DFT results

Compound; Symmetry; Theory; Remark; Result
Yb2HfH8; Imm2, #44; r2SCAN meta-GGA; -; "average Bader volume per Yb atom 14.3 Å^3; average Bader volume per Hf atom 12.6 Å^3; average Bader volume per H atom 7.0 Å^3"
Mg2ZnF6; P-3m1, #164; HSE06 hybrid DFT; -; calculated bandgap 7.96 eV
Ba2CaIr4Ge4; Cmcm, #63; r2SCAN meta-GGA; -; "average Bader charge of Ba 1.25 e; average Bader charge of Ca 1.37 e; average Bader charge of Ir -1.07 e; average Bader charge of Ge 0.10 e"
RhPd2Pt; P4/mmm, #123; r2SCAN meta-GGA; -; hydrostatic bulk modulus 206 GPa
V4Al5; I4/mmm, #139; r2SCAN meta-GGA; -; net spin moment 0.00 μ_B/atom
YbRh2Ge2; I4/mmm, #139; r2SCAN meta-GGA; -; "G 66.0 GPa; Young's modulus (Y) 169 GPa; ν 0.28; ρ_calc 9.95 g cm⁻³; hydrostatic bulk modulus 127 GPa; universal anisotropy index (5G_V/GR + KV/KR − 6) 0.19"
Eu2SiO3Cl2; I4/m; r2SCAN meta-GGA; -; elastic constant C16 -5.0 GPa
MgTiSn4; I4/mcm; r2SCAN meta-GGA; -; "closest Mg–Ti contact distance 2.93 Å; closest Ti–Sn contact distance 2.93 Å"
Hg(HF2)2; Fddd, #70; r2SCAN meta-GGA; -; splitting of the top two valence bands 0.00 eV
LaPd9Au3; C2/m, #12; r2SCAN meta-GGA; -; D(EF) with spin-orbit interaction 0.86 per eV per atom
Zr4TaIn3; I4/mmm, #139; r2SCAN meta-GGA; -; "L* (CIELAB colour) 80; redness (a*) -1; colour coordinate b* 4; C* 5"
KLu(SeO4)2; R-3, #148; r2SCAN meta-GGA; -; "magnitude of the Lu quadrupole coupling constant 366 MHz; highest zero-field quadrupole resonance frequency of the Lu nuclei 78.3 MHz; electric field gradient Vzz at Se -6.75 ×10²¹ V/m²; asymmetry parameter η of the Se EFG tensor 0.00"
CrV16O41; Pmm2, #25; r²SCAN+U+rVV10; -; "average Bader volume per Cr atom 6.8 Å^3; average Bader volume per V atom 6.9 Å^3; average Bader volume per O atom 14.1 Å^3"
Zn2GaAl6; C2/m, #12; r2SCAN meta-GGA; -; "closest Ga–Al contact distance 2.62 Å; closest Zn–Al contact distance 2.67 Å"
C20H12N2O2; P-1, #2; r²SCAN+rVV10 shifted to the HSE06 gap; -; "calculated absorption onset relative to the band gap 0.03 eV; lowest photon energy with direct absorption coefficient α_dir ≥ 10 μm⁻¹ 2.20 eV; photovoltaic efficiency limit of a 0.5 μm film from direct optical transitions 15.5 %"
Ti2MnFe3; P6_3/mmc, #194; r²SCAN with spin–orbit coupling; -; "magnetocrystalline anisotropy energy per unit volume 0.78 MJ/m³; MAE 0.098 meV per magnetic atom; anisotropy field 1.9 T; magnetic hardness parameter √(K/(μ₀M_s²)) 0.99; theoretical maximum energy product 199 kJ/m³; μ₀M_spin 1.00 T"
TaVW2; Fm-3m; r2SCAN meta-GGA; -; "intensity reflection coefficient at 450 nm 56 %; intensity reflection coefficient at 550 nm 56 %; intensity reflection coefficient at 633 nm 56 %; intensity reflection coefficient at 650 nm 56 %"
RbAg2ICl6; P1, #1; r²SCAN+rVV10; -; "electric field gradient Vzz at Rb -3.54 ×10²¹ V/m²; asymmetry parameter η of the Rb EFG tensor 0.37; magnitude of the Rb quadrupole coupling constant 11.4 MHz; highest zero-field quadrupole resonance frequency of the Rb nuclei 5.85 MHz; electric field gradient Vzz at I -168 ×10²¹ V/m²; asymmetry parameter η of the I EFG tensor 0.04"
C6H6BIO2; P-1, #2; r²SCAN+rVV10 shifted to the HSE06 gap; -; "zero-frequency electronic refractive index 1.82; optical dielectric constant 3.32; real refractive index (589 nm) 1.87; long-wavelength birefringence 0.419; Δn at 589 nm 0.471; constringence 22"
Ac4N2Te2Se; C2/m, #12; r²SCAN+rVV10 shifted to the HSE06 gap; -; "zero-frequency electronic refractive index 2.63; optical dielectric constant 6.90; real refractive index (589 nm) 2.98; long-wavelength birefringence 0.069; Δn at 589 nm 0.259; lowest photon energy with direct absorption coefficient α_dir ≥ 1 μm⁻¹ 1.99 eV"
Zr2NiIr3Si4; P-4m2, #115; r2SCAN meta-GGA; metallic, and in good metals electrons carry most of the heat; "Pugh ratio (K/G) 3.42; longitudinal sound velocity vL 5.36 km s⁻¹; shear-wave speed cs 2.46 km s⁻¹; average sound velocity 2.77 km s⁻¹; TD 332 K; κL,min 0.93 W m⁻¹ K⁻¹"
VRhB3; Cmcm, #63; r2SCAN meta-GGA; -; volume per atom 8.6 Å^3/atom
Sr2Mg3AgSn4; P-4m2; r2SCAN meta-GGA; -; "Sr 4d partial density of states at the Fermi level per eV per Sr atom 0.28; Ag 4d partial density of states at the Fermi level per eV per Ag atom 0.076; Sn 5s partial density of states at the Fermi level per eV per Sn atom 0.032; Sn 5p partial density of states at the Fermi level per eV per Sn atom 0.45"
AuRu(PO4)2; P-1, #2; r2SCAN meta-GGA; -; "closest P–O contact distance 1.51 Å; closest Ru–O contact distance 1.93 Å; closest Au–O contact distance 2.04 Å"